Calculated properties

Task: estimate the r2SCAN result for ordered Mg₀.₅Hg₀.₅O [R3̄m].
Answer: D_calc 8.00 g/cm³, ΔE vs. competing phases -2 meV atom⁻¹ and crystal binding energy relative to isolated atoms 3.65 eV/atom

Q: What does r²SCAN+rVV10 give for Cs2TaCl4F2 [C2/m]?
A: The net spin moment is 0.0 μB/atom.

Task: estimate the r²SCAN+U with the gap of HSE06, with independent particles result for Fe₇Si₄O₁₆ [P2₁/c].
Answer: k_film(248 nm) 0.32 and 248 nm refractive index (RI) of the film 2.00

Task: estimate the r²SCAN+rVV10 result for the Bi₂O₅B(110) surface [Cmc2₁].
Answer: surface energy 0.5 J m⁻²

Task: estimate the Ziman's formula (on r²SCAN's electron-phonon coupling, with PBEsol's spin-orbit correction) result for Au₇Rb₃ [Cmmm].
Answer: temperature coefficient of the phonon-limited resistivity at 300 K (r2SCAN, with any spin-orbit correction) 0.338 % per K

Task: estimate the r2SCAN result for In₉Cd₄Ca₁₁ [Cmmm].
Answer: average volume per atom 28 Å³ per atom

Task: estimate the r²SCAN+rVV10 result for Hf3Zn5 [Cmcm].
Answer: net spin moment 0.0 μB/atom

Task: estimate the HSE06 result for gamma-Ca₂SiO₄ (temperature: 300).
Answer: κL along c at 300 K (HSE06, phonon BTE) 8.24 W/m·K

Task: estimate the r2SCAN result for ferroelectric NaNO₂.
Answer: E_form -0.9 eV/atom
When it is measured, the formation enthalpy is -85.9 kcal/mol (298 K).

Task: estimate the r²SCAN+U result for MnCuAg₂O₄ [P2/m] (remark: without scattering by spins).
Answer: BTE-calculated LTC along the a axis at 300 K using r2SCAN+U 6.81 W/m·K, lattice contribution to the thermal conductivity along b at 300 K (Peierls–Boltzmann equation, r2SCAN with a Hubbard U correction) 19.19 W/m·K, c-axis lattice thermal conductivity at 300 K from the Boltzmann transport equation with r2SCAN+U 14.42 W/m·K, phonon thermal conductivity κph in the direction where it is highest, from the Boltzmann equation with r2SCAN+U at 300 K 19.19 W/m·K and r2SCAN+U BTE mean phonon thermal conductivity at 300 K neglecting phonon-isotope scattering 13.39 W/m·K

Task: estimate the r2SCAN result for Na3B7O12 [P-1].
Answer: phononic thermal conductivity κph parallel to the crystallographic a axis at 300 K from the BTE at the r2SCAN level 1.73 W/m·K, component of the lattice thermal conductivity tensor along b at 300 K (DFT-r2SCAN, BTE) 1.92 W/m·K, phonon thermal conductivity along the c axis at 300 K from r2SCAN Boltzmann transport calculations 1.90 W/m·K, phonon mean free path at 50% cumulative lattice thermal conductivity at 300 K (BTE, r2SCAN) 8.1 nm, mean κ_lat at 300 K with no phonon–isotope scattering (r2SCAN phonon BTE) 1.85 W/m·K and four-phonon contribution to the total scattering rate of heat-carrying phonons at 300 K (BTE, r2SCAN) 16.9 %

Q: What does r²SCAN+rVV10 give for the Sb₂TeS₂(0001) surface [R3m]?
A: The surface energy is 0.2 J m⁻².